Compound	Functional	VBM of CuGaS2 relative to ZnGeP2 [eV]	CBM of CuGaS2 relative to ZnGeP2 [eV]
CuGaS2(110) (I-42d)/ZnGeP2(110) (I-42d) heterointerface	r2SCAN+rVV10 with HSE06 band edges	-0.325	-0.00915